crystal & space group & system & functional & remark & result \\
\hline
monoclinic HfO2 & P21/c & La on Hf's site next to interstitial H, charge -2, atom: O with 2 Hf at 1.98 to 2.08 Å, 1 La at 2.28 Å and 1 O at 2.42 Å, 2.3 Å from the defect & HSE06 ΔSCF on r²SCAN geometries & such values missed their lab check & core-level O 1s binding-energy shift (relative to the same site in the perfect crystal) -1.03 eV; core-level O 1s binding-energy shift (relative to the mean over O's sites in the perfect crystal) -1.29 eV \\
clean (0001) surface of hexagonal La2O3 & - & surface O atom (bonded to H and 3 La; donating an H bond to Br; 0.4 Å above the adsorbate-free surface's top heavy atom) beside reacted HBr (split into Br (on La) and H (on O)), 0.83 nm⁻² coverage & r²SCAN ΔSCF on r²SCAN+rVV10 geometries & its lab check passed, but had no case like this; the substrate's O line converged slowly; other products may be lower; a little less sure, as it converged slowly & core-level O 1s binding-energy shift (relative to the substrate's own line) 2.51 eV; final-state (screening) part of the O 1s shift (relative to the substrate's own line) 1.26 eV \\
amorphous In-Ga-Zn oxide (In:Ga:Zn = 3:1:1) & - & hydroxyl's O at interstitial H (charge +1) & LAK ΔSCF on r²SCAN geometries & a learned potential made the glass; without the cell's charged background, about 0.2 eV higher per unit of positive charge; some sites aren't minima in HSE06; some sites include a lasting rearrangement of the glass & core-level O 1s binding-energy shift (relative to its element's mean in the defect-free film, mean over 32 sites) 1.65 eV; core-level O 1s binding-energy shift (relative to its element's mean in the defect-free film, lowest of 32 sites) 0.75 eV; core-level O 1s binding-energy shift (relative to its element's mean in the defect-free film, highest of 32 sites) 2.19 eV; core-level O 1s binding-energy shift (relative to its element's mean in the defect-free film, mean over the 5 sites where it's bonded to 2 In and 1 Zn) 1.67 eV; core-level O 1s binding-energy shift (relative to its element's mean in the defect-free film, mean over the 13 sites where it's bonded to 3 In) 1.75 eV \\
atomistic model 3 of SiO2 on the (001) surface of silicon & - & O atom (bonded to 2 Si at 1.62 to 1.63 Å with an angle of 146°; 2.3 Å from the defect's centre; 4.5 Å into the amorphous SiO2 from the interface) at an O vacancy (charge 0; 5.6 Å into the amorphous SiO2 from the interface) in a stack & r²SCAN ΔSCF on HSE06 geometries & atoms' shifts narrowly missed their lab check; one small model of the interface & core-level O 1s binding-energy shift (relative to the mean line inside the amorphous SiO2 without the defect) -0.33 eV \\
hydroxylated α-Al2O3(0001), with 15.3 bridging OH per nm² & - & O atom (in a molecule with no bond to the surface; bonded to C and Hf; accepting an H bond from O) of intact adsorbed Hf(MeCp)2Me(OMe), coverage 0.73 per nm² & r²SCAN ΔSCF on r²SCAN+rVV10 geometries & not checked against measurements & core-level O 1s binding-energy shift (relative to O bonded to C and Hf in gaseous Hf(MeCp)2Me(OMe)) -0.87 eV; initial-state part of the O 1s shift (relative to O bonded to C and Hf in gaseous Hf(MeCp)2Me(OMe)) -0.10 eV; final-state (screening) part of the O 1s shift (relative to O bonded to C and Hf in gaseous Hf(MeCp)2Me(OMe)) -0.77 eV \\
nitrided SiO2 on the 4H-SiC{0001} faces & - & O atom (bonded to 2 Si at 1.59 to 1.61 Å with an angle of 138°; 4.2 Å from the defect's centre; 3.0 Å into the amorphous SiO2 from the interface at the Si face (0001) of 4H-SiC) at interstitial H (charge +1; 1.4 Å into the amorphous SiO2 from the interface at the Si face (0001) of 4H-SiC) in a stack & r²SCAN ΔSCF on HSE06 geometries & atoms' shifts narrowly missed their lab check; one small model of the interface & core-level O 1s binding-energy shift (relative to the mean line inside the amorphous SiO2 without the defect) 0.14 eV \\
Al2O3 on 4H-SiC(0001) & - & O atom (bonded to 4 Al at 1.77 to 2.14 Å; 2.0 Å from the defect's centre; 2.6 Å into the amorphous Al2O3 from the interface at the C face (000-1) of 4H-SiC) at an O vacancy (charge 0; 2.1 Å into the amorphous Al2O3 from the interface at the C face (000-1) of 4H-SiC) in a stack & r²SCAN ΔSCF on HSE06 geometries & atoms' shifts narrowly missed their lab check; one small model of the interface & core-level O 1s binding-energy shift (relative to the same atom without the defect) 0.73 eV \\
wurtzite ZnO & P63mc & Ag on Zn's site next to Ga on Zn's site, charge 0, atom: O with 1 Ga at 1.82 Å, 2 Zn at 1.96 to 1.97 Å and 1 Ag at 2.37 Å, 1.8 Å from the defect & PBEsol ΔSCF on r²SCAN geometries & such values missed their lab check & core-level O 1s binding-energy shift (relative to the perfect crystal) 0.05 eV \\